Crystal & Symmetry & Theory & Remark & Result \\
\hline
RbMnCl2F & P4/mmm & r²SCAN+U & - & mean Mn spin moment together with the spin it induces in its surroundings 5 μB \\
YPd2F8 & C2/m & DFT-r2SCAN & - & mean Pd spin moment together with the spin it induces in its surroundings 0.45 μB \\
Li4CrO4 & Cmcm & r²SCAN+U & - & mean Cr spin moment together with the spin it induces in its surroundings 2 μB \\
Li4CoSnO6 & C2 & r²SCAN+U & - & mean Co spin moment together with the spin it induces in its surroundings 1 μB \\
Ti2CrMnIr2Al2 & P-4m2 & DFT-r2SCAN & - & mean Cr spin moment together with the spin it induces in its surroundings 3.31 μB \\
CaRuIrGa2 & P4/nmm & DFT-r2SCAN & - & mean Ru spin moment together with the spin it induces in its surroundings 0.92 μB \\
V6InSb & Pm-3 & DFT-r2SCAN & With all its spins parallel, the crystal lies 49 meV per spin above this order in r2SCAN, which is far less than in the model. So its spins don't follow the model, and none of these values can be relied on & mean V spin moment together with the spin it induces in its surroundings 1.68 μB \\
Cu3B7O13I boracite & - & r²SCAN+U & - & mean Cu spin moment together with the spin it induces in its surroundings 1 μB \\
CrMoSe2S2 & P-6m2 & DFT-r2SCAN & - & mean Cr spin moment together with the spin it induces in its surroundings 1.56 μB \\
Sr2MnTaO6 & I4/mmm & r²SCAN+U & - & mean Mn spin moment together with the spin it induces in its surroundings 4 μB \\
NaNiHP2O7 & P-1 & r²SCAN+U & - & mean Ni spin moment together with the spin it induces in its surroundings 2 μB \\
V2MoRh & Cmcm & DFT-r2SCAN & - & mean V spin moment together with the spin it induces in its surroundings 0.48 μB \\